crystal; symmetry; method; electronic density of states near the Fermi level (within about 0.4 eV) [states/eV per atom]
WN; P63/mmc; DFT-LDA; 0.335